Compound, Symmetry, Functional, Volume [Å³ per atom]
Ag2HgSbTe4, No. 121, MACE-MPA-0 (machine-learned potential), 36